We ran DFT-r2SCAN on Ca₂NbN₃ (space group Cmce, orthorhombic) and found that its mean electron effective mass is 0.61 electron masses.
When Zn₃BeTe₄ (space group P4̄3m, cubic) is calculated with r2SCAN+rVV10, the volume is 27 Å³ per atom.